Simulation summary

Formula  Space group  System  Method  Remark  Result
TaNbAsP  P3m1  +3.6% shear strain between [11-20] and [0001]  RPBE  -  DOS within ~0.2 eV of E_F 0.195 states/eV per atom
CdHgSe2  P-4m2  -0.5% biaxial strain in the (001) plane  SevenNet-l3i5+D3(BJ) (machine-learned potential)  -  strain energy 0.148 meV/atom; direction-averaged in-plane stress σ_ip (positive for tension) -0.162 GPa
Sn2CSi  R3m  -  DFT-LDA  doubtful: it includes the strain energy of another functional's geometry  E_form 0.57 eV per atom
TiNbAlC (titanium niobium aluminum carbide)  P-3m1  -1.5% biaxial strain in the (0001) plane  PET-MAD-S 1.6 (machine-learned potential)  -  strain energy 6.709 meV/atom; direction-averaged in-plane stress σ_ip (positive for tension) -5.195 GPa
SnSi4Ge5  Cm  +3.6% biaxial strain in the (010) plane  PET-OMat-S (machine-learned potential)  -  mean atomic volume 24.6 Å^3/atom
Mn3ZnF8 (manganese zinc fluoride)  P-42m  -  DFT (PBEsol)  -  ρ 4.598 g cm⁻³; mean distance to the closest neighbouring atom 2.056 Å; a 5.166 Å; lattice constant c 5.171 Å; average Zn-site bond length (4 nearest neighbors) 1.943 Å
WMoO6 (tungsten molybdenum oxide)  Imma  +1% biaxial strain in the (100) plane  DFT (PBEsol)  -  strain energy 2.829 meV/atom; direction-averaged in-plane stress σ_ip (positive for tension) 3.839 GPa
W-Cu-Al compound W2CuAl5  P4/mmm  -  PBE+SOC  doubtful  DOS within ~0.2 eV of E_F 0.128 states/eV per atom
Na2BiSbO4  P1  -  MACE-MPA-0+D3(BJ) (machine-learned potential)  -  E_form -1.66 eV per atom
In4P3As  Cm  -  GFN1-xTB (tight binding)  -  G_VRH 21.97 GPa; aggregate Young's modulus Y (VRH) 59.09 GPa; Poisson's ratio (Voigt–Reuss–Hill average) 0.345; H_V (empirical estimate) 3.317 GPa; polycrystalline longitudinal elastic wave velocity v_l 4.381 km s⁻¹; aggregate shear-wave velocity V_S 2.131 km s⁻¹
GeSiO4  P321  -  vdW-DF-cx  -  computed bandgap 3.98 eV
MoP (molybdenum phosphide)  P-6m2  -3% biaxial strain in the (10-10) plane, other dimensions held  PET-OMAD-S (machine-learned potential)  -  frequency of the lowest Γ-point optical mode (negative values denote imaginary frequencies) 444.8 cm-1